NaInSnBr4 (P21/m) | r2SCAN+rVV10 | cell volume per atom: 32.5 Å^3/atom
Tl2ScInO6 (R3) | DFT (r2SCAN) | cell volume per atom: 13.2 Å^3/atom
Ba3SeF3 (R-3) | r2SCAN+rVV10 | cell volume per atom: 27.5 Å^3/atom
Sr2PtGa3 (Fmmm) | DFT (r2SCAN) | cell volume per atom: 25.1 Å^3/atom